Simulation summary

We ran CCSD(T)//ωB97X-D3(BJ) on gaseous AlEt3 (name: triethylaluminium) and found that its IP_vert is 9.14 eV and its adiabatic IP is 8.30 eV.

We ran PBE0-D3(BJ)//ωB97X-D3(BJ) on gaseous CHF2Br (name: bromodifluoromethane) and found that its IP_vert is 11.31 eV and its adiabatic IP is 10.88 eV.

When gaseous Ru(dmae)2 (name: bis(2-dimethylaminoethoxo)ruthenium) is calculated with B2GP-PLYP-D3(BJ)//ωB97X-D3(BJ) (remark: not checked against measurements; a ground state's spin is unsure), the IP_vert is 5.88 eV and the AEA is 0.33 eV.

When gaseous Al(acac)2 (name: bis(acetylacetonato)aluminium) is calculated with r2SCAN-D4//ωB97X-D3(BJ) (remark: not checked against measurements), the IP_vert is 5.08 eV, the adiabatic IP is 4.78 eV and the E(neutral) − E(anion) with both at the neutral equilibrium geometry is 0.59 eV.